DFT results

Within DFT-r2SCAN, Zr4CuPd3Al4 in P2/m is found to have a ρ of 6.990 g cm⁻³, a mean NN distance of 2.738 angstrom, an a of 5.306 angstrom, a b of 5.280 angstrom, a cell length c of 7.257 angstrom and a lattice parameter β (conventional cell) of 90.15 °.

YAlB in Cmcm was studied in DFT-r2SCAN, where its ρ equals 3.963 g cm⁻³, its mean NN distance equals 2.278 angstrom, its a equals 3.775 angstrom, its b equals 11.02 angstrom, its cell length c equals 5.106 angstrom and its B-site bond length averaged over the 2 nearest neighbours equals 2.138 angstrom.

BaPdTe in P-6m2 was studied in DFT-PBEsol, where its ρ equals 7.289 g cm⁻³, its mean NN distance equals 2.958 angstrom, its a equals 4.647 angstrom, its cell length c equals 4.524 angstrom and its Ba-site bond length averaged over the 12 nearest neighbours equals 3.509 angstrom.

Within DFT-r2SCAN, Ga2Al5N7 in R3m is found to have a ρ of 4.128 g cm⁻³, a mean NN distance of 1.899 angstrom, an a of 3.116 angstrom, a cell length c of 53.45 angstrom and a N-site bond length averaged over the 4 nearest neighbours of 1.909 angstrom.

Within DFT-r2SCAN, MoPt5 in Cmmm is found to have a ρ of 19.43 g cm⁻³, a mean NN distance of 2.731 angstrom, an a of 3.902 angstrom, a b of 11.87 angstrom, a cell length c of 3.953 angstrom and a Mo-site bond length averaged over the 12 nearest neighbours of 2.755 angstrom.

Within DFT-r2SCAN, RuCuGa in P4/nmm is found to have a ρ of 9.924 g cm⁻³, a mean NN distance of 2.563 angstrom, an a of 2.793 angstrom, a cell length c of 10.06 angstrom and a Ga-site bond length averaged over the 14 nearest neighbours of 2.763 angstrom.

BaRhAsO6 in P312 was studied in DFT-HSE06, where its ρ equals 5.367 g cm⁻³, its mean NN distance equals 1.940 angstrom, its a equals 5.046 angstrom, its cell length c equals 5.769 angstrom and its As-site bond length averaged over the 6 nearest neighbours equals 1.833 angstrom.

HfSnSe2Te2 in P-3m1 was studied in r²SCAN+D3(BJ), where its ρ equals 6.932 g cm⁻³, its mean NN distance equals 2.800 angstrom, its a equals 3.892 angstrom, its cell length c equals 12.97 angstrom and its Sn-site bond length averaged over the 6 nearest neighbours equals 2.733 angstrom.

Within DFT-PBEsol, AgSnI3 in P1 is found to have a ρ of 5.640 g cm⁻³ and a mean first-shell distance at the I site of 3.065 angstrom.

Within DFT-PBEsol, La4Co2Zn2BC in I4/mmm is found to have a ρ of 6.613 g cm⁻³, a mean NN distance of 2.424 angstrom, an a of 7.503 angstrom, a cell length c of 7.378 angstrom and a Co-site bond length averaged over the 2 nearest neighbours of 1.845 angstrom.

VTa2Nb2 in C2/m was studied in DFT-r2SCAN, where its ρ equals 11.59 g cm⁻³, its mean NN distance equals 2.751 angstrom, its a equals 13.29 angstrom, its b equals 4.582 angstrom, its cell length c equals 2.846 angstrom and its lattice parameter β (conventional cell) equals 98.04 °.

AgPbSb in F-43m was studied in DFT-PBEsol, where its ρ equals 9.095 g cm⁻³, its mean NN distance equals 2.959 angstrom, its a equals 6.833 angstrom and its Pb-site bond length averaged over the 4 nearest neighbours equals 2.959 angstrom.

Cu2InGaSe2S2 in Fmm2 was studied in DFT-r2SCAN, where its ρ equals 5.171 g cm⁻³, its mean NN distance equals 2.353 angstrom, its a equals 7.823 angstrom, its b equals 7.907 angstrom, its cell length c equals 11.08 angstrom and its mean interatomic distance between sulfur and its 4 nearest neighbouring atoms equals 2.353 angstrom.

Pd2NiGa in P4/mmm was studied in DFT-PBEsol, where its ρ equals 10.65 g cm⁻³, its mean NN distance equals 2.624 angstrom, its a equals 3.880 angstrom, its cell length c equals 3.533 angstrom and its Pd-site bond length averaged over the 8 nearest neighbours equals 2.624 angstrom.

Within DFT-PBEsol, Li4BaBi2 in R-3m is found to have a ρ of 5.485 g cm⁻³, a mean NN distance of 2.940 angstrom, an a of 4.821 angstrom, a cell length c of 26.31 angstrom and a Bi-site bond length averaged over the 7 nearest neighbours of 2.934 angstrom.

Within DFT-r2SCAN, FeRu2Co3Ga6 in C2/m is found to have a ρ of 9.620 g cm⁻³, a mean NN distance of 2.489 angstrom, an a of 8.252 angstrom, a b of 5.784 angstrom, a cell length c of 6.476 angstrom and a lattice parameter β (conventional cell) of 107.7 °.

Within DFT-r2SCAN, AuAs in I4/mmm is found to have a ρ of 11.12 g cm⁻³, a mean NN distance of 2.576 angstrom, an a of 3.718 angstrom, a cell length c of 11.74 angstrom and an As-site bond length averaged over the 6 nearest neighbours of 2.703 angstrom.

ScGaAlN3 in P-3m1 was studied in DFT-r2SCAN, where its ρ equals 5.256 g cm⁻³, its mean NN distance equals 2.116 angstrom, its a equals 3.014 angstrom, its cell length c equals 14.75 angstrom and its Ga-site bond length averaged over the 6 nearest neighbours equals 2.127 angstrom.

Within DFT-HSE06, In2SiGeO7 in P21 is found to have a ρ of 5.396 g cm⁻³, a mean NN distance of 1.751 angstrom, an a of 4.834 angstrom, a b of 10.41 angstrom, a cell length c of 5.451 angstrom and a lattice parameter β (conventional cell) of 96.91 °.

Within DFT-r2SCAN, CsLi2F3 in I4/mmm is found to have a ρ of 4.199 g cm⁻³, a mean NN distance of 2.128 angstrom, an a of 4.009 angstrom, a cell length c of 10.03 angstrom and a Cs-site bond length averaged over the 22 nearest neighbours of 3.209 angstrom.

Within DFT-r2SCAN, TaNb5Te6 in P-62m is found to have a ρ of 9.029 g cm⁻³, a mean NN distance of 2.810 angstrom, an a of 6.377 angstrom, a cell length c of 7.368 angstrom, a mean interatomic distance between niobium and its 6 nearest neighbouring atoms of 2.814 angstrom and a mean interatomic distance between tantalum and its 6 nearest neighbouring atoms of 2.807 angstrom.

Within DFT-r2SCAN, TiGe3O8 in P2/m is found to have a ρ of 5.681 g cm⁻³, a mean NN distance of 1.892 angstrom, an a of 4.466 angstrom, a b of 2.883 angstrom, a cell length c of 8.940 angstrom and a lattice parameter β (conventional cell) of 90.12 °.

Within DFT-r2SCAN, WMoRu3Rh3 in Amm2 is found to have a ρ of 13.24 g cm⁻³, a mean NN distance of 2.673 angstrom, an a of 4.338 angstrom, a b of 5.454 angstrom, a cell length c of 9.457 angstrom and a Rh-site bond length averaged over the 12 nearest neighbours of 2.704 angstrom.

SrSn3O4 in P-62c was studied in DFT-HSE06, where its ρ equals 5.779 g cm⁻³, its mean NN distance equals 2.156 angstrom, its a equals 7.508 angstrom, its cell length c equals 5.978 angstrom and its Sr-site bond length averaged over the 8 nearest neighbours equals 2.818 angstrom.

Within DFT-r2SCAN, ordered GeS0.4Se0.6 in R-3m is found to have a ρ of 5.216 g cm⁻³, a mean NN distance of 2.758 angstrom, an a of 3.912 angstrom, a cell length c of 47.87 angstrom and a Ge-site bond length averaged over the 6 nearest neighbours of 2.766 angstrom.

GeClBr in Pnma was studied in r²SCAN+rVV10, where its ρ equals 3.894 g cm⁻³, its mean NN distance equals 2.441 angstrom, its a equals 8.401 angstrom, its b equals 3.875 angstrom, its cell length c equals 9.849 angstrom and its Br-site bond length averaged over the 2 nearest neighbours equals 2.651 angstrom.

In2SbSe in P4/mmm was studied in DFT-r2SCAN, where its ρ equals 6.739 g cm⁻³, its mean NN distance equals 2.960 angstrom, its a equals 4.232 angstrom, its cell length c equals 5.920 angstrom and its Se-site bond length averaged over the 6 nearest neighbours equals 2.982 angstrom.

Within DFT-r2SCAN, CdCo3Ge2 in P6/mmm is found to have a ρ of 8.188 g cm⁻³, a mean NN distance of 2.438 angstrom, an a of 5.202 angstrom, a cell length c of 3.759 angstrom and a Cd-site bond length averaged over the 6 nearest neighbours of 2.601 angstrom.

ordered Zn0.75Cd0.25At2 in P-3m1 was studied in HSE06+D3, where its ρ equals 7.534 g cm⁻³, its mean NN distance equals 2.958 angstrom, its a equals 8.439 angstrom, its cell length c equals 7.106 angstrom, its mean interatomic distance between cadmium and its 6 nearest neighbouring atoms equals 3.044 angstrom and its mean interatomic distance between zinc and its 6 nearest neighbouring atoms equals 2.950 angstrom.

Within DFT-PBEsol, PbMgZn2Se2Te2 in Cm is found to have a ρ of 6.077 g cm⁻³, a mean NN distance of 2.559 angstrom, an a of 15.10 angstrom, a b of 4.211 angstrom, a cell length c of 6.744 angstrom and a lattice parameter β (conventional cell) of 98.88 °.

BaLi2Se2 in I4/mmm was studied in DFT-HSE06, where its ρ equals 4.481 g cm⁻³, its mean NN distance equals 2.738 angstrom, its a equals 4.122 angstrom, its cell length c equals 13.48 angstrom and its Li-site bond length averaged over the 4 nearest neighbours equals 2.559 angstrom.

RbBaSb in P63/mmc was studied in DFT-PBEsol, where its ρ equals 4.817 g cm⁻³, its mean NN distance equals 3.540 angstrom, its a equals 5.803 angstrom, its cell length c equals 8.146 angstrom and its Rb-site bond length averaged over the 3 nearest neighbours equals 3.350 angstrom.